Computed values

CH3CH2CH2* → CH3CHCH2* + H* on Ru(10-11) | harmonic transition-state theory on RPBE//rev-vdW-DF2 | log10 of the forward rate constant in s⁻¹ (200 °C) 11.3 | log10 of the forward rate constant in s⁻¹ (300 °C) 11.6 | log10 of the forward rate constant in s⁻¹ (400 °C) 11.8 | log10 of the backward rate constant in s⁻¹ (300 °C, per site at unit coverages) 7.7
the reaction CH3CH* → CH3* + CH* on Mo(111) | harmonic transition-state theory on r2SCAN+rVV10//rev-vdW-DF2 (remark: the same calculation in rev-vdW-DF2 missed its lab check on barriers) | log10 of the forward rate constant in s⁻¹ (200 °C) 4.8 | log10 of the forward rate constant in s⁻¹ (300 °C) 6.1 | log10 of the forward rate constant in s⁻¹ (400 °C) 7.1 | log10 of the backward rate constant in s⁻¹ (300 °C, per site at unit coverages) -0.4
reaction Ni(CH3CH(CH2)NC(CH3)NCH(CH3)CH3)* → Ni* + CH3CH(CH2)NC(CH3)NCH(CH3)CH3* on Al/Ni-terminated NiAl(110) | harmonic transition-state theory on rev-vdW-DF2 (remark: this method missed its lab check on barriers; the saddle has no imaginary mode on a rigid slab) | log10 of the forward rate constant in s⁻¹ (200 °C) 7.8 | log10 of the forward rate constant in s⁻¹ (300 °C) 8.6 | log10 of the forward rate constant in s⁻¹ (400 °C) 9.2 | log10 of the backward rate constant in s⁻¹ (300 °C, per site at unit coverages) 10.2
the reaction CH3CC* → CH2CC* + H* on Ru/Si-terminated CsCl-type RuSi(110) | harmonic transition-state theory on r2SCAN+rVV10//rev-vdW-DF2 (remark: the same calculation in rev-vdW-DF2 missed its lab check on barriers) | log10 of the forward rate constant in s⁻¹ (200 °C) -0.7 | log10 of the forward rate constant in s⁻¹ (300 °C) 1.6 | log10 of the forward rate constant in s⁻¹ (400 °C) 3.2 | log10 of the backward rate constant in s⁻¹ (300 °C, per site at unit coverages) 5.5